DFT results

Task: estimate the r2SCAN result for scheelite-type CaF₄Zn.
Answer: heat of formation -3.41 eV/atom

Task: estimate the r2SCAN result for AgC₄Cs₃ (No. 166).
Answer: heat of formation 0.25 eV/atom

Task: estimate the r2SCAN result for LiSrInAs2 (I-4m2).
Answer: heat of formation -0.89 eV/atom

Task: estimate the r2SCAN result for MnNi₈Y₃ (No. 166).
Answer: heat of formation -0.31 eV/atom